DFT results

| formula | symmetry | case | method | remark | result |
|---|---|---|---|---|---|
| single Rh adatom on monolayer MoTe2 | - | - | transition-state theory on r²SCAN+rVV10 | this method missed its lab check on barriers | rate constant k_hop(25 °C) per path, easiest direction 0.0016 s⁻¹; rate constant k_hop(100 °C) per path, easiest direction 2.3 s⁻¹; rate constant k_hop(250 °C) per path, easiest direction 9200 s⁻¹; rate constant k_hop(400 °C) per path, easiest direction 900000 s⁻¹ |
| monoclinic HfO2 | P21/c | Ba on Hf's site next to Ta on Hf's site, net spin 1 μB at charge +2 and 0 μB at charge +1 | DD-r²SCAN | such values missed their lab check | vertical emission energy for radiative capture of an electron by the defect in charge state +2 4.03 eV |